Simulation summary

According to r2SCAN on r2SCAN+rVV10 geometries, reacted BH3 (split into BH2 (on O) and H (on Si)) on amorphous SiO2 surface at a coverage of 4.1 OH per nm² (surface coverage 0.69 nm⁻²) (remark: one small patch, and a learned potential made the glass; the surface is metastable, as it has a lower form; other products may be lower) has an E_vac(with adsorbate) − E_vac(without adsorbate) of -0.25 eV.